DFT results

Formula	Symmetry	System	Theory	Remark	Result
ScZr3O	R-3m	-	r2SCAN	-	N(E) within ~0.4 eV of EF 0.905 states/eV per atom
Nb2Pd9Bi	P4/mmm	-	r2SCAN+SOC	-	N(E) within ~0.4 eV of EF 0.661 states/eV per atom
WVS4	Pmma, no. 51	-	r2SCAN	-	N(E) within ~0.4 eV of EF 0.447 states/eV per atom
NbNiSn	P63/mmc, no. 194	neutral missing tin atom (V_Sn), 36-atom cell	r2SCAN	-	N(E) within ~0.4 eV of EF 0.789 states/eV per atom
Y6AsPSb4	Cmmm, no. 65	-	MS2	-	N(E) within ~0.4 eV of EF 0.122 states/eV per atom
HfNb6MoN8	Pmm2, no. 25	vanadium-for-niobium substitution (site 3 of 6), 1 in 12	r2SCAN	-	N(E) within ~0.4 eV of EF 0.249 states/eV per atom
PdNi3GeSi	P3m1, no. 156	-	r2SCAN+rVV10	-	N(E) within ~0.4 eV of EF 0.480 states/eV per atom
La2Pd4InAl	P-3m1, no. 164	-	PBEsol	-	N(E) within ~0.4 eV of EF 0.538 states/eV per atom
TiTaNbMo6	Fmm2, no. 42	hafnium-for-niobium substitution (Hf_Nb), 1 in 4	HSE06	-	N(E) within ~0.4 eV of EF 0.593 states/eV per atom
Cu4Zn5	I4/mmm, no. 139	cadmium-for-zinc substitution (Cd_Zn) (next to 6 Cu and 6 Zn), 1 in 15	PBEsol	-	N(E) within ~0.4 eV of EF 0.238 states/eV per atom
HfTi5N6	P4/mmm, no. 123	-	SOGGA	-	N(E) within ~0.4 eV of EF 0.409 states/eV per atom
MnPd7	Fm-3m, no. 225	-	PBEsol	not the ground state	N(E) within ~0.4 eV of EF 1.239 states/eV per atom; spin polarization near the Fermi level -0.85 %; largest on-site spin moment 4.084 Bohr magnetons